Computed values

compound & symmetry & method & Debye characteristic temperature from elastic data [K] \\
\hline
IrHgSe$_4$ & P2/m, No. 10 & GGA-PBEsol & 204.8 \\
ZnCu$_2$Ag & P4/mmm, No. 123 & HSE06 & 287.8 \\